| Formula | Symmetry | Case | Functional | Remark | Result |
|---|---|---|---|---|---|
| Hf1 P1 Ru1 | P31m, no. 157 | neutral vacancy on the P sublattice (VP) (next to 6 Hf and 3 Ru), 27-atom cell | PBEsol | - | mean density of states in a window of roughly ±0.4 eV centred on EF 0.486 states/eV per atom |
| F2 Nb1 S1 | P4/mmm, no. 123 | neutral vacancy on the Nb sublattice (VNb), 32-atom cell, from the pure elements | PET-MAD-S 1.6 (machine-learned potential) | - | defect formation energy 0.89 eV |
| ordered ZrSe0.5Te1.5 | P3m1, no. 156 | neutral vacancy on the Te sublattice (VTe) (site 3 of 3), 24-atom cell | LDA | - | mean density of states in a window of roughly ±0.4 eV centred on EF 0.439 states/eV per atom |
| Mg2 Pt1 Si1 (10-10) | P63/mmc, no. 194 | 3.7 Å film | LDA | - | work function Φ 3.51 eV |
| xenotime YPO4 (110) | I41/amd, no. 141 | 12.2 Å film | r²SCAN | - | E_surf 1.06 J m⁻² |
| Al2 Cu1 Ni1 (100) | Imm2, no. 44 | 8.2 Å film | LDA | doubtful: it includes the strain energy of another functional's geometry | E_surf 1.64 J m⁻² |
| ordered Sc0.75Al0.25N | Pm-3m, no. 221 | - | PBEsol | - | bulk modulus 218 GPa |
| ordered Hf0.5Ti0.5N | P4/mmm, no. 123 | - | PBEsol | - | mean density of states in a window of roughly ±0.4 eV centred on EF 0.401 states/eV per atom |